With DFT-LDA, we obtain for an isolated sheet of Sb₂SeTe₂ (two layers, turned 180°, Se over Te) (remark: doubtful) an E_vac − E_VBM of 4.68 eV.